First-principles data

At the HSE06 ΔSCF on r2SCAN geometries level, the metal atom (of those within 4 Å) whose 1s level changes most at interstitial H (charge +1) in amorphous InGaZnO4 with a low mass density of 5.53 g cm⁻³ (remark: not checked against measurements; a learned potential made the glass; some sites include a lasting rearrangement of the glass) shows a 1-standard-deviation spread of the Ga 2p XPS chemical shift over the 12 sites at which that atom is gallium of 0.28 eV and a 1-standard-deviation spread of the In 3d XPS chemical shift over the 12 sites at which that atom is indium of 0.34 eV.
According to r²SCAN, Si3Ge (P-4m2) with Bi on 1.04% of the Si sites (3.8×10²⁰ cm⁻³) (ordered alloy, periodic array of neutral dopants, site beside 2 Si and 2 Ge, at the undoped r2SCAN lattice, site symmetry mm2, no spin-orbit coupling) (remark: the same calculation in HSE06 missed its lab check; another form is close in energy, and other methods may prefer it) has a calculated doped-minus-undoped band gap difference using the host-like band edges of -0.011 eV.
At the rev-vdW-DF2//r2SCAN+rVV10 level, the reaction O-SnI3* + H2O → O-SnI2(OH)* + HI (co-reactant's ligand exchange; following O-H* + SnI4 → O-SnI3* + HI; the grafted Sn is bonded to one O and one OH of the surface) on hydroxylated rutile SnO2(110), with 4.7 terminal OH and 4.7 bridging OH per nm² (in-plane supercell area of 1.29 nm²) (remark: r2SCAN+rVV10 missed its lab check on barriers; sensitive to the slab's thickness; the saddle may be that of another motion) shows an activation energy from the adsorbed state of 1.16 eV, an E(TS) − E(separated reactants) of 0.55 eV, a backward activation energy from the adsorbed product complex of 0.02 eV and an overall ΔE‡ including the desorption step (greatest rise from any state to any that follows it) of 1.43 eV.
According to RPBE//r2SCAN+rVV10, the etch step (*N)2(*NH)SiF + HF(g) + H2O(g) → (*N)(*NH)SiF2 + *NH + H2O(g) (HF breaking the Si-N back bond (to *N), with H2O as the proton's relay) on amorphous Si3N4 with 4.3 F and 4.3 NH per nm² (at the Si that starts bonded to F at 1.59, N at 1.69, N at 1.80 and N at 1.84 Å, whose 1.80 Å bond breaks, 1.16 nm² cell) (remark: r2SCAN+rVV10 missed its lab check on barriers; a lower path may exist; its edge-sharing tetrahedra may be unusually reactive; one patch of a glass that a learned potential made; one site of one small amorphous model; the surface is metastable, as it has a lower form) has an activation energy from the adsorbed state of 1.54 eV, a ΔE‡ measured from the separated reactants of 0.93 eV and a backward barrier from the surface-bound products of 0.82 eV.
At the HISS level, a Si vacancy near the interface of SiO2 on Si0.75Ge0.25(110) strained to Si (2.9 Å into the Si0.75Ge0.25 from interface 1, at a site bonded to 2 Ge + 2 Si, Fermi level at the VBM of Si0.75Ge0.25, against Si) (remark: one site in one model; includes a wider rearrangement of the stack; its rebonding leaves an atom further out short of a bond; not converged with the cell's size; not checked against measurements) shows an E_f (q = +1) of 3.26 eV and an E_f (q = 0) of 3.29 eV.
According to PBEsol ΔSCF on r2SCAN+rVV10 geometries, a Zn atom (bonded to 2 C, and to O of the surface) of intact adsorbed ZnEt2 on fluorinated monoclinic HfO2(001), with 7.6 bridging F per nm² (coverage 0.95 per nm²) (remark: its lab check passed, but had no case like this; one of several forms of this termination; the surface is metastable, as it has a lower form; its calibration, in a metal, may not carry over) has a Zn 2p3/2 core-level binding energy (CLBE, from the surface's pre-adsorption vacuum level, aligned to one measured peak) of 1027.21 eV.
According to r2SCAN+rVV10//rev-vdW-DF2, the reaction Ni(CH2CHCH2)(Cp)* → Ni(cyclo[CCHCHCHCH])(CH2CHCH2)* + H* on Si-terminated NiSi2(111) precovered with 7.8 Cl per nm² (in-plane cell area 1.15 nm²) (remark: the same calculation in rev-vdW-DF2 missed its lab check on clean surfaces' barriers; the surface itself rearranges; the layer rearranges into a higher form than its reference, and a lower one may exist; a lower path may have been missed) has an Ea from the adsorbed reactant of 2.30 eV and an energy of the activated complex relative to the reactant in the gas phase of 1.57 eV.
According to r²SCAN, a Zn atom (bonded to 4 O; 3.80 Å from the defect) at an O vacancy (charge 0; the missing O was bonded to 1 In, 1 Ga and 1 Zn; nearest metals Zn at 1.5 Å, Ga at 1.7 Å, In at 2.5 Å, In at 3.1 Å and Ga at 3.4 Å) in amorphous In-Ga-Zn oxide (In:Ga:Zn = 3:2:1) (remark: not checked against measurements; a learned potential made the glass; with the core hole its sign may differ) has a Zn 1s binding energy shift in the initial-state approximation, relative to the Zn mean in the pristine film of 0.26 eV and a Zn 1s binding energy shift without final-state effects, relative to the same atom in the absence of the defect of -0.03 eV.
At the r2SCAN+rVV10 level, Co_Al in tetragonal Al2SbAs (No. 115) (ordered phase of the alloy) shows a no. of unpaired e⁻ (charge 0) of 2, a no. of unpaired e⁻ (charge -1) of 3, a m_loc(Co), q = 0, PAW-sphere projection of 1.96 Bohr magnetons and a m_loc(Co), q = -1, PAW-sphere projection of 2.21 Bohr magnetons.
At the r2SCAN+rVV10 level, the reaction Ti(NMe2)3* → Ti(NMe2)2* + NMe2* (further dissociation; following Ti(NMe2)4 → Ti(NMe2)3* + NMe2*; the grafted Ti is bonded to three Co of the surface) on adsorbate-free Co(0001) (A = 0.84 nm² per surface cell) (remark: not checked against measurements) shows a reaction barrier of 1.26 eV and an activation energy of the reverse reaction of 0.17 eV.
According to HSE06, the F_O-La_Zr associate in HfZrO4 (No. 7) (polar orthorhombic phase, alternating Hf/Zr (001) layers, charge state -1, S = 1/2, O site coordinated by 1 Hf and 2 Zr (average distance 2.11 Å), approximately C1 symmetry) (remark: this charge is never the stable one) has a combined contribution of all fluorine atoms to the net spin magnetisation of 0.02 electrons, a combined contribution of all hafnium atoms to the net spin magnetisation of 0.10 electrons, a combined contribution of all lanthanum atoms to the net spin magnetisation of 0.00 electrons, a combined contribution of all oxygen atoms to the net spin magnetisation of 0.28 electrons and a combined contribution of all zirconium atoms to the net spin magnetisation of 0.60 electrons.
According to RPBE at r2SCAN's lattice, the B_Ga-Sn_Ga associate in GaAs (charge +1, Cs symmetry, local vibrational mode: the highest of 3) has a harmonic frequency calculated in the 64-atom host supercell with one k-point of 525 cm⁻¹.
According to RPBE//r2SCAN+rVV10, the etch step (*Ge)2(*GeI)GeI + H2O(g) + H2O(g) → (*Ge)2(*GeI)Ge(OH) + HI(g) + H2O(g) (H2O replacing I, with a second H2O as the proton's relay) on Ge(100)-(2×1) passivated with one I per dimer atom (two per dimer) (surface area of 1.28 nm² per cell) (remark: not checked against measurements) has a coadsorption energy of the two molecules before reaction (negative = bound) of 0.68 eV, an energy change of reaction, separated reactants to products after desorption of 0.31 eV, a reaction energy before product desorption, relative to the separated reactants of 0.36 eV and an E_des of both gaseous products of -0.05 eV.
At the PBE0-D3(BJ)/SMD//B3LYP-D4 level, HCl attack on a Zn(OH)(H2O)2-SeH cluster representing ZnSe with Zn–Se bond rupture in aqueous medium (with 3 extra waters treated explicitly, 1 mol L⁻¹ preassembled etchant, metal first coordinates the incoming group) (remark: this method missed its lab check; the metal has fewer neighbors than in many solids, so may react far more easily than its film; the metal may hold too few waters; ωB97M-V's barriers on metals are below measured ones) shows an effective activation Gibbs energy at 25 °C (maximum rise above the lowest preceding minimum, reactants included) of 57.2 kJ/mol and a log₁₀(k_TST/s⁻¹) per bond (25 °C, [preassociated etchant] = 1 M) of 2.8.
At the LAK on r2SCAN geometries level, an In atom (bonded to 5 O; 3.91 Å from the defect) at an O vacancy (charge +2; the missing O was bonded to 4 In; nearest metals In at 2.1 Å, In at 2.2 Å, In at 2.5 Å, In at 2.7 Å and In at 3.0 Å) in amorphous phase of In-Ga-Zn-O with 10:1:1 cation stoichiometry (remark: such values missed their lab check, which had only other elements; a learned potential made the glass; includes a lasting rearrangement of the glass) shows a C_Q(¹¹⁵In) of -189 MHz.
According to LC-ωPBE-D3(BJ)/SMD//B3LYP-D4, the reaction of the F⁻ anion with Ge(OH)3–OGe(OH)3 (model compound for GeO2) that cleaves the Ge–O linkage in water (1 extra explicit H2O, 1 M etchant, associative mechanism) (remark: this method missed its lab check; with so few waters the separated reactants lie too high, so the etchant seems too reactive) has a Gibbs energy change ΔG for forming the prereaction complex from the separated reactants at 25 °C of -29.0 kJ/mol, a Gibbs free energy of the first transition state (Ge-F bond formation) relative to the separated reactants at 25 °C of -16.7 kJ/mol, a Gibbs energy of the addition intermediate at 25 °C measured from the isolated reactants of -35.5 kJ/mol, a G(TS2) − G(separated reactants) for the Ge–O bond-breaking step at 25 °C of 25.0 kJ/mol and a free energy of the product complex with respect to the isolated reactants at 25 °C of -27.9 kJ/mol.
At the PBEsol on HSE06 geometries level, Mn_i in zincblende SiGe (an ordered alloy, charge +2, spin 5/2, about Td symmetry, nucleus: Si with 4 Ge at 2.40 to 2.47 Å and 1 Mn at 2.51 Å, 2.51 Å from the atom with the most spin, mean of 4 alike) shows a N↑ − N↓ in the atom's Voronoi cell of 0.074 electrons.
According to DD-RSH-CAM, Cu on Si's site in HfSiO4 (I41/amd) (remark: this method missed its lab check) has a most positive stable charge of 1 e and a lowest stable charge state of -3 e.
At the binary-encounter-Bethe (BEB) theory on G0W0 levels//ωB97X-D3(BJ) level, gaseous RhF (name: rhodium monofluoride) (remark: not checked against measurements) shows a total ionisation cross section σ_ion for 70 eV electrons of 8.17 Å², a total ionisation cross section σ_ion for 100 eV electrons of 8.20 Å², a total ionisation cross section σ_ion for 200 eV electrons of 6.97 Å², a total ionisation cross section σ_ion for 500 eV electrons of 4.36 Å² and a total ionisation cross section σ_ion for 1000 eV electrons of 2.72 Å².
According to RPBE on rescaled r2SCAN geometries, a free-standing 0.77 nm diameter [010] nanowire of Cu3Al (Pmmn) (with the a axis shorter than b, 20 atoms per repeat, as Al5Cu15) (remark: this method missed its lab check on elements' work functions) has an electron work function of 4.24 eV.
According to ωB97M-V//r2SCAN+rVV10, the ligand transfer F* + AlCl3 → Cl* + AlFCl2, which hands Cl to a top Li atom (originally bonded to 5 F) on LiF(100) (1.18 nm² cell) (remark: r2SCAN+rVV10 missed its lab check on barriers; a higher saddle may lie on the way; a lower path may exist) has an activation energy from the adsorbed state of 0.91 eV, an energy of the TS referenced to the separated reactants of -0.91 eV, a backward barrier from the adsorbed product state of 0.81 eV and an Ea,overall (largest rise from any state to a later one, incl. desorption) of 1.85 eV.
At the r2SCAN+rVV10//rev-vdW-DF2 level, the step CH3CH2OH* → CH3CH2O* + H* on DMBD-precovered Ru(0001) (1.3 DMBD/nm²) (1.59 nm² cell, dmbd: 2,3-dimethylbutadiene) (remark: the same calculation in rev-vdW-DF2 missed its lab check on clean surfaces' barriers; any barrier to entering the layer is left out) shows an energy of the activated complex relative to the reactant in the gas phase of -0.18 eV.
According to transition-state theory on HSE06-D3(BJ)//r2SCAN+rVV10, the etch step (*Si)2(*SiI)SiI + NH3(g) → (*Si)2(*SiI)Si(NH2) + HI(g) (NH3 replacing I) on Si(100)-(2×1), with one I on each dimer atom (1.18 nm² cell) (remark: r2SCAN+rVV10 missed its lab check on barriers; a higher saddle may lie on the way; includes the strain of a crowded layer) has a log10(r/s⁻¹) for barrier crossing per vacant site from the gas at 1 Torr and 25 °C of -9.1, a log10(r/s⁻¹) for barrier crossing per vacant site from the gas at 1 Torr and 250 °C of -4.5, a log10(r/s⁻¹) for barrier crossing per vacant site from the gas at 1 Torr and 600 °C of -2.0, a log base 10 of the per-second reaction rate constant of the adsorbed species at 25 °C of -3.3 and a log base 10 of the per-second reaction rate constant of the adsorbed species at 250 °C of 2.0.
At the PBEsol ΔSCF on r2SCAN geometries level, the N_O-Zr_Sc associate in cubic Sc2O3 (charge -2, on the Sc site with 6 O at 2.08 to 2.16 Å, atom: Zr with 5 O at 2.08 to 2.38 Å and 1 N at 2.10 Å, part of the defect) (remark: such values missed their lab check, which had only other elements) shows a Zr 3d core-level binding energy shift relative to substitutional Zr on the Sc site in charge state +1 of -2.34 eV.